Simulation summary

We ran r²SCAN on the (2 0 $\bar{1}$) surface plane of MnPd$_{5}$Cd$_{4}$ (P2/m) (remark: on (20−1), S next to Mn, H to Mn and Pd) and found that its energy of H2S's fragments side by side in r2SCAN is -1.55 eV.
We ran r²SCAN on the (1 1 1) surface plane of Cu3Au-type TiPt$_{3}$ (remark: on (111), nearest to Pt) and found that its energy of H2S's fragments side by side in r2SCAN is -1.64 eV.
We ran r²SCAN on the (1 0 0) surface plane of NiSn (C2/m) (remark: on the first side of (100), S next to Ni and Sn, H to Ni) and found that its energy of H2S's fragments side by side in r2SCAN is -0.79 eV.
When the (0 0 1) surface plane of Nb$_{3}$Pd$_{7}$Te$_{2}$ (Immm) is calculated with r²SCAN (remark: on (001), next to Te), the energy of H2S's fragments side by side in r2SCAN is 1.84 eV.
We ran r²SCAN on the (0 1 1) surface plane of MnP-type NiSi (remark: on (011), S next to Si, H to Ni and Si) and found that its energy of H2S's fragments side by side in r2SCAN is -1.22 eV.
We ran r²SCAN on the (0 0 1) surface plane of Mn$_{3}$Pd$_{5}$CuPb (C2/m) (remark: on (001), S next to Pd, H to Cu and Pd) and found that its energy of H2S's fragments side by side in r2SCAN is -0.53 eV.